At the HSE06 level, the Va_Ti defect in anatase (TiO2) (ground-state configuration in each charge state) (remark: a doubtful state; the supercell may bias an open shell's anisotropy; it may have changed its form; not checked against measurements) shows a change in defect formation energy at +1.5% volumetric strain under hydrostatic deformation, charge state 0 of -205 meV and a formation enthalpy change of the defect in charge state 0 with +2% equibiaxial strain in the (001) plane of -299 meV.

At the HSE06 level, W on In's site next to Zn on Ga's site in InGaZnO4 [P2/m] (with its cations ordered, in its lowest form at each charge) (remark: the supercell may bias an open shell's anisotropy; a charge isn't stable at this strain; not checked against measurements) shows a change in defect formation energy at +1.5% volumetric strain under hydrostatic deformation, charge state 0 of -14 meV and a formation enthalpy change of the defect in charge state 0 with +2% equibiaxial strain in the (001) plane of 46 meV.